Calculated properties

compound; space group; system; method; result
pyrite-type ZnO2; -; -4.5% (001) biaxial strain; DFT-PBEsol; avg. in-plane stress (+ = tension) -14.85 GPa
Al3N2P; No. 156; [0001]–[11-20] shear strain: +1.5%; DFT (r2SCAN); "DOS within ~0.4 eV of E_F 0.035 states/eV per atom; energy relative to the unstrained structure 0.645 meV per atom; shearing stress 1.040 GPa"
KLa2NbO6; No. 12; -2% (001) biaxial strain; DFT-PBEsol; "energy relative to the unstrained structure 8.134 meV per atom; avg. in-plane stress (+ = tension) -4.327 GPa"
LaPdNiP2; I-4m2; -; MACE-MPA-0 (machine-learned potential); "C44 58.58 GPa; ν_VRH 0.328; polycrystalline longitudinal elastic wave velocity v_l 5.196 km/s; transverse wave speed c_T in a polycrystalline solid 2.631 km/s; elastic Debye temperature θ_D 344.7 K"
Nb2MoRh; No. 225; -; MS2; E_form -0.2 eV atom⁻¹
Mg2ScPd3; No. 123; -; hybrid DFT (HSE06); calculated band gap 0.0 eV
ordered HgS0.8Se0.2; No. 44; -; Stillinger-Weber (force field); K_0 65 GPa
inverse perovskite Ca3SnO; -; -4.5% uniaxial deformation along [111], cell otherwise fixed; DFT-PBEsol; lowest optical-branch frequency at the BZ center (negative for an imaginary mode) 115.7 1/cm
SnSi2; No. 156; +1.2% (0001) biaxial strain; hybrid DFT (HSE06); calculated band gap 0.6 eV
K2MgPbTe4; No. 121; -; WC; E_form -0.7 eV atom⁻¹
HfPb2; No. 129; -; OFR2; DOS within ~0.2 eV of E_F 0.690 states/eV per atom
La6Sn3O2; No. 139; -; r2SCAN+rVV10; volume 29 Å3/atom